Simulation summary

MgGaP in P4/nmm
functional: r²SCAN
density of states within about 0.4 eV of the Fermi level: 0.310 states/eV per atom
highest zone-centre vibration of the computed cell: 363.4 cm⁻¹

Ni6Au3ZnCu2 in C2/m
functional: mBEEF
density of states within about 0.4 eV of the Fermi level: 0.596 states/eV per atom
spin polarisation near the Fermi level: -54.46 %
largest spin moment on one atom: 0.746 μB

CrCo2 in C2/m, on the lattice of CrRh2
functional: r²SCAN
density of states within about 0.4 eV of the Fermi level: 0.996 states/eV per atom
spin polarisation near the Fermi level: -32.13 %
largest spin moment on one atom: 3.376 μB

ordered Ru3Zn2Si0.5Ge0.5 in C2/m
functional: r2SCAN+SOC
density of states within about 0.4 eV of the Fermi level: 0.937 states/eV per atom
energy of mixing from Ru3Zn2Si and Ru3Zn2Ge in the Cmmm structure: 2.504 meV/atom

Cs2RbNi3H9 in R-3m
functional: GGA-PBEsol
density of states within about 0.4 eV of the Fermi level: 0.248 states/eV per atom
shear modulus (Hill average): 23.21 GPa
Young's modulus (Hill average): 57.93 GPa
elastic constant C11: 69.17 GPa
elastic constant C12: 27.51 GPa
elastic constant C13: 14.39 GPa

HfZr2Ti6CN2 in Cm
functional: AM05
density of states within about 0.4 eV of the Fermi level: 0.695 states/eV per atom
energy of mixing from Zr3Ti6CN2 and Hf3Ti6CN2 in the C2/m structure: -0.194 meV/atom

ScTaAu8 in P4/m
functional: WC
density of states within about 0.4 eV of the Fermi level: 0.382 states/eV per atom

Ag4SnSb in P4mm
functional: WC
density of states within about 0.4 eV of the Fermi level: 0.316 states/eV per atom

ordered Hf0.5Zr0.5Au2CuZn2 in C2/m
functional: HSE
density of states within about 0.4 eV of the Fermi level: 0.422 states/eV per atom

CaMgAg2 in C2/m
functional: SG4
density of states within about 0.4 eV of the Fermi level: 0.478 states/eV per atom

Sc4Au6CuAg in I4mm
functional: r²SCAN
density of states within about 0.4 eV of the Fermi level: 0.334 states/eV per atom

Ti3C2Ga in P6_3/mmc
functional: mBEEF
density of states within about 0.4 eV of the Fermi level: 0.279 states/eV per atom

HfAgZn2 in Immm
functional: GGA-PBEsol
density of states within about 0.4 eV of the Fermi level: 0.405 states/eV per atom

RhPt2Al2 in C2/m
functional: r2SCAN+rVV10
density of states within about 0.4 eV of the Fermi level: 0.221 states/eV per atom

MoCo6Ga in P4/mmm
functional: GGA-PBEsol
density of states within about 0.4 eV of the Fermi level: 1.278 states/eV per atom
shear modulus (Hill average): 139.0 GPa
Young's modulus (Hill average): 354.7 GPa
elastic constant C11: 482.8 GPa
elastic constant C12: 98.73 GPa
elastic constant C13: 204.8 GPa

TaAu2 in P6/mmm
functional: r²SCAN
density of states within about 0.4 eV of the Fermi level: 0.315 states/eV per atom
highest zone-centre vibration of the computed cell: 178.1 cm⁻¹

Mo6B2Ge in P312
functional: LAK
density of states within about 0.4 eV of the Fermi level: 0.477 states/eV per atom

Ti3AlC in Pm-3m
functional: HSEsol
density of states within about 0.4 eV of the Fermi level: 0.450 states/eV per atom

InAl5As4Bi2 in P3m1
functional: DFT-LDA
density of states within about 0.4 eV of the Fermi level: 0.161 states/eV per atom

Ir5Ni in P4/mmm
functional: DFT-LDA
density of states within about 0.4 eV of the Fermi level: 1.124 states/eV per atom

Y4ZrNbZn6 in C2/m
functional: GGA-PBEsol
density of states within about 0.4 eV of the Fermi level: 0.859 states/eV per atom

Nb6Mo2WPt3 in Immm
functional: HSE
remark: doubtful: the cells may differ in a second way, such as a distortion that only some of them made, so their differences needn't come from the stated change
density of states within about 0.4 eV of the Fermi level: 0.750 states/eV per atom
highest zone-centre vibration of the computed cell: 241.8 cm⁻¹

Hf6Nb2CrIn3 in Cmmm
functional: r²SCAN
density of states within about 0.4 eV of the Fermi level: 0.796 states/eV per atom
highest zone-centre vibration of the computed cell: 207.6 cm⁻¹
energy of mixing from Hf2CrIn and Hf2NbIn in the P4/mmm structure: 15.21 meV/atom

TaMoNb4W6 in I4/mmm
functional: LDA (VWN)
density of states within about 0.4 eV of the Fermi level: 0.588 states/eV per atom